DFT results

gas-phase dissociative ionization e⁻ + SiMe(NH2) → Si(NH2) + CH3⁺ + 2 e⁻ | PBE0-D3(BJ)//ωB97X-D3(BJ) (remark: not checked against measurements) | thermodynamic threshold (T = 0 K) 13.00 eV
the gas-phase dissociative electron attachment e⁻ + POF3 → PF3⁻ + O | CCSD(T)//ωB97X-D3(BJ) (remark: not checked against measurements) | thermodynamic threshold (T = 0 K) 6.03 eV
gas-phase dissociative ionization e⁻ + Hf(NEtMe)4 → Hf(NEtMe)3⁺ (rearranged) + NEtMe + 2 e⁻ | PBE0-D3(BJ)//ωB97X-D3(BJ) (remark: not checked against measurements) | thermodynamic threshold (T = 0 K) 8.75 eV
the gas-phase ion-pair formation e⁻ + SiClBr2I → SiClBr2⁺ + I⁻ + e⁻ | CCSD(T)//ωB97X-D3(BJ) (remark: not checked against measurements) | thermodynamic threshold (T = 0 K) 7.68 eV
gas-phase dissociative electron attachment e⁻ + SiF(NMe2) → SiF⁻ + NMe2 | ωB97M-V//ωB97X-D3(BJ) (remark: not checked against measurements) | thermodynamic threshold (T = 0 K) 3.47 eV
gas-phase EI fragmentation pathway SiH2Br + e⁻ → SiH2 + Br⁺ + 2e⁻ | B2GP-PLYP-D3(BJ)//ωB97X-D3(BJ) (remark: not checked against measurements) | thermodynamic threshold (T = 0 K) 14.72 eV
electron-impact polar dissociation of BO gas to O⁻ + B⁺ | ωB97M-V//ωB97X-D3(BJ) (remark: not checked against measurements) | thermodynamic threshold (T = 0 K) 15.04 eV
gas-phase dissociative ionization e⁻ + SiI(NMe2) → SiI + NMe2⁺ + 2 e⁻ | PBE0-D3(BJ)//ωB97X-D3(BJ) (remark: not checked against measurements; a ground state's spin is unsure; the ion is taken intact, though it has a lower isomer) | thermodynamic threshold (T = 0 K) 12.45 eV
the gas-phase ion-pair formation e⁻ + 1-C6H12 → CH2CHCH2CH2⁺ (rearranged) + C2H5⁻ + e⁻, parent molecule: 1-hexene | PBE0-D3(BJ)//ωB97X-D3(BJ) (remark: not checked against measurements) | thermodynamic threshold (T = 0 K) 10.62 eV
CF3⁻ formation from gaseous C2F5Cl by electron-induced ion-pair dissociation, leaving CF2Cl⁺, parent molecule: chloropentafluoroethane | PBE0-D3(BJ)//ωB97X-D3(BJ) (remark: not checked against measurements) | thermodynamic threshold (T = 0 K) 10.75 eV
the gas-phase ion-pair formation e⁻ + GeH2(NMe2) → GeH2⁻ + NMe2⁺ + e⁻ | PBE0-D3(BJ)//ωB97X-D3(BJ) (remark: not checked against measurements; a ground state's spin is unsure; the ion is taken intact, though it has a lower isomer) | thermodynamic threshold (T = 0 K) 9.65 eV
the gas-phase dissociative ionization e⁻ + GeMeCl2 → GeCl2⁺ + CH3 + 2 e⁻ | ωB97M-V//ωB97X-D3(BJ) (remark: not checked against measurements) | thermodynamic threshold (T = 0 K) 11.34 eV